Calculated properties

* ScInGa2O6 (R3), R3 order with 50% unlike pairs: PBEsol ΔE relative to the R3 ordered structure (54% unlike pairs) -1.345 meV per atom
* MgZnO<sub>2</sub> (R-3m, rhombohedral), (0001)-plane biaxial strain: -0.5%: PBE energy relative to the unstrained structure 0.573 meV per atom, mean in-plane stress σ<sub>∥</sub> (positive = tensile) -1.949 GPa
* SnGe<sub>2</sub>Si<sub>3</sub>N<sub>8</sub> (C2, monoclinic): PBEsol lowest optical phonon frequency at Γ (imaginary shown as negative) 128.5 cm⁻¹, average electronic part of the relative permittivity 5.416, directionally averaged long-wavelength refractive index 2.327
* TiTaRu<sub>2</sub> (P4/mmm, tetragonal), under an applied pressure of 8 GPa: MACE-MPA-0 (machine-learned potential) volume per atom 14.7 Å³ per atom
* GeSiN<sub>2</sub>O (P2<sub>1</sub>, monoclinic): PBEsol (remark: doubtful) m<sub>h</sub>* (harmonic average over directions) 2.017 m₀
* GdOsB2 (Pnma): PBE+U maximum spin magnetic moment on a single atom 6.890 Bohr magnetons
* NaScBi2P2 (Pm): PBE volume per atom 25.7 Å³ per atom
* SnSi<sub>4</sub>Ge<sub>5</sub> (R3m, rhombohedral), (11-20)-plane biaxial strain: -1%: PBE (remark: doubtful: the k-mesh, or the interpolation on it, may be too coarse) N(E) within ~0.2 eV of E<sub>F</sub> 0.062 states/eV per atom
* Nb3MoN4 (Pmm2), +3% uniaxial strain along [010]: PBEsol volume per atom 10.6 Å³ per atom
* AsPS<sub>4</sub> (I-4, tetragonal): PET-OMAD-S (machine-learned potential) volume per atom 23.2 Å³ per atom
* AlSn (P-6m2, hexagonal), -1.5% [0001] uniaxial strain: PBE lowest optical phonon frequency at Γ (imaginary shown as negative) 117.6 cm⁻¹
* GaAlSb<sub>2</sub> (R3m, rhombohedral): vdW-DF-C09 θ<sub>D</sub> from the mean sound velocity 265.2 K
* MoSn2Se6 (C2/m), on the lattice of MoSn2S6: HSE06 maximum spin magnetic moment on a single atom 1.659 Bohr magnetons
* TiVGeSi3 (C2), -2.4% uniaxial strain along [100]: PBE N(E) within ~0.2 eV of E<sub>F</sub> 0.371 states/eV per atom, energy relative to the unstrained structure 7.994 meV per atom, uniaxial stress (tension positive) -7.551 GPa
* Si3C (R3m), -3% uniaxial strain along [1-100]: PBE N(E) within ~0.2 eV of E<sub>F</sub> 0.211 states/eV per atom, average v<sub>F</sub> 7.484 10⁵ m/s, energy relative to the unstrained structure 4.073 meV per atom, uniaxial stress (tension positive) -2.374 GPa
* HfO2 (Pca21), +2.4% biaxial strain in the (010) plane, other dimensions held: WC calculated direct gap E<sub>g</sub>,dir 4.443 eV [experimental value: unstrained HfO2 (phase not stated): smallest direct gap = 5.9 eV]